r2SCAN+D3(BJ) gives I<sub>8</sub>BrCl<sub>3</sub> (space group #1) (remark: doubtful: it relaxed to a cell whose proportions differ from the given one's by over 8%) a bulk modulus of 9 GPa.
r2SCAN gives KCu3O2 (space group P-3m1) a volume of 18.2 Å³ per atom.
PET-OMAD-S (machine-learned potential) gives RuAl<sub>2</sub> (space group #139) (+2.25% uniaxial strain along [001], other dimensions held) a lowest optical phonon at the zone centre (negative if imaginary) of 220.1 cm⁻¹.
HSE06 predicts that Ag<sub>2</sub>InGaSeTe<sub>3</sub> (space group #1) has a formation energy of -0.44 eV per atom.
PBEsol gives Rb3NaLiI5 (space group Imm2) (remark: doubtful) a hole mass (harmonic mean over directions) of 1.028 m_e.
PBEsol predicts that KReCl<sub>6</sub> (space group #148) has a magnetic moment of 0.25 μB per atom.
rVV10 predicts that Na2ScO6I (space group R-3) has a shear modulus (Hill average) of 63.77 GPa, a Young's modulus (Hill average) of 162.6 GPa, an elastic constant C11 of 228.2 GPa, an elastic constant C12 of 74.23 GPa and an elastic constant C13 of 70.83 GPa.
r2SCAN gives RbNaZn<sub>2</sub>P<sub>2</sub> (space group #164) (remark: without LO-TO splitting) a highest zone-center phonon of 329 cm⁻¹.
PET-OMat-S (machine-learned potential) gives MgHgZn<sub>2</sub>Se<sub>4</sub> (space group #115) (-4.5% biaxial strain in the (001) plane) a volume of 25.1 Å³ per atom.
PET-OMAD-S (machine-learned potential) predicts that CaPbTi2O6 (space group Amm2) has a shear modulus (Hill average) of 43.96 GPa, a Young's modulus (Hill average) of 111.9 GPa, a Poisson's ratio (Hill average) of 0.273, a longitudinal speed of sound in a polycrystal of 4.888 km/s, a transverse speed of sound in a polycrystal of 2.732 km/s and an elastic Debye temperature of 391.4 K.
PBEsol gives Co2IrZn (space group P4/mmm) a bulk modulus of 218 GPa.
rev-vdW-DF2 predicts that Fe2Rh (space group Fd-3m) has a density of states within about 0.2 eV of the Fermi level of 1.475 states/eV per atom, a spin polarisation near the Fermi level of 55.15 % and a largest spin moment on one atom of 1.890 μB.
HSE06 gives indium monochloride (InCl) (space group #63) (+0.75% biaxial strain in the (001) plane) a calculated smallest direct gap of 1.904 eV.
PBEsol gives Rb2NaInI4 (space group P2/m) (+1.5% biaxial strain in the (100) plane, other dimensions held) (remark: without LO-TO splitting) a highest zone-center phonon of 110 cm⁻¹.
PET-OMAD-S (machine-learned potential) gives SrPdSb (space group #187) (+2% uniaxial strain along [1-100]) an energy relative to the unstrained cell of 1.806 meV/atom and a uniaxial stress, positive in tension of 1.081 GPa.
PBEsol predicts that RbHgBiBr<sub>6</sub> (space group #149) has an elastic constant C44 of 4.31 GPa, a Poisson's ratio (Hill average) of 0.348, a longitudinal speed of sound in a polycrystal of 1.827 km/s, a transverse speed of sound in a polycrystal of 0.883 km/s and an elastic Debye temperature of 87.63 K.